DFT results

r²SCAN+rVV10 predicts that a pseudomorphic Au film on Ta(110) (θ = 1 ML) has a work function, φ of 4.33 eV, a d_min(first layer–Ta_sub) of 2.78 Å, a Bader atomic charge averaged over the first layer of -0.47 e, an unsigned Hirshfeld spin moment per atom in the outermost layer of 0.00 μB and a d-band center of the top layer relative to the Fermi level of -4.52 eV.

r²SCAN+rVV10 predicts that single Sn atom on suspended graphene with a one-ring pore (six C atoms removed) and N substituted at its 6 rim sites (adsorption minimum, periodically repeated 66-atom sheet) has a work function of the atom-bearing side of 4.15 eV.

DFT (r2SCAN) gives a free-standing 0.79 nm diameter [100] nanowire of Al3Ti (I4/mmm) (D022 structure, 12 atoms per repeat, as Al9Ti3) (remark: this method missed its lab check on elements' work functions; magnetic here, unlike the bulk, perhaps spuriously) an electron work function of 3.81 eV.

rev-vdW-DF2 gives atomic chlorine overlayer on the molybdenum (111) surface (surface cell area 1.2 nm²) (remark: the surface itself rearranges) a surface work function at 15.0 adsorbates/nm² of 6.43 eV and a mean atoms-in-molecules (Bader) net charge per adsorbate at 15.0 per square nanometre of -0.48 e.